Within PBEsol on r2SCAN geometries, a PKA on the Sb sublattice of Sb<sub>2</sub>Te<sub>3</sub> (antimony(III) telluride) (tetradymite structure, bonded to 6 Te, 140-atom cell at 0 K, at r2SCAN+rVV10's lattice, kicked along [-1 0.39 0.61 0.14], 19° from pointing at a bonded neighbour, on a line that passes 1.0 Å from the Te atom 2.8 Å ahead, one trajectory after a recoil of 20.6 eV) (remark: not checked against measurements) is found to have an energy stored in the relaxed damage of 0.88 eV.
Within r²SCAN, a PKA on the N sublattice of BN (boron nitride) (hexagonal BN structure, bonded to 3 B, 192-atom cell at 0 K, at r2SCAN+rVV10's lattice, kicked about 3° off [11-20], 33° from pointing at a bonded neighbour, on a line that passes 0.1 Å from the N atom 2.5 Å ahead, one trajectory after a recoil of 32.6 eV) (remark: not checked against measurements) is found to have an energy stored in the relaxed damage of 10.15 eV.